First-principles data

HSE06+rVV10 on r2SCAN+rVV10 geometries run on isolated Ti atom on suspended defect-free single-layer h-BN, strained 6% biaxially in tension (remark: the same calculation in r2SCAN+rVV10 missed its lab check) finished: −ΔE_ads at the most stable site, relative to the free atom = 1.01 eV, saddle-point energy for passing through, measured from the free-atom limit = 2.06 eV
HSE run on interstitial N near the a-HfO₂/a-InGaZn₄O₇ interface, 0.6 Å into the amorphous HfO2 from interface 2, bonded to 3 O at charge +5, bonded to 1 Hf + 1 In + 1 O + 1 Zn at charge -1 (remark: one site in one model; a metastable level; includes a wider rearrangement of the stack; the defect moves or rebonds away from this site; not converged with the cell's size; this method missed its lab check; includes rebonding) finished: unrelaxed trap level (-1 → 0, initial-state geometry) above the valence band top of amorphous InGaZn₄O₇ = 0.92 eV, ionic relaxation energy in charge state 0 after a vertical transition from charge state -1 = 1.52 eV, ΔQ between the relaxed geometries of charge states 0 and -1 = 23.5 amu^½ Å